r²SCAN+rVV10 run on a-SiO2 with 4.1 surface OH sites per nm², band of the torsion of OH bonded to Si (one mode per cell) at the reacting site before the step O-H* + SiMe3(NEt2) → O-SiMe2(NEt2)* + CH4, 1.5 nm² cell (remark: not checked against measurements; one small patch, and a learned potential made the glass; less sure, as it couples to atoms that were held) finished: IIR per cell (E ⊥ surface) = 22 km/mol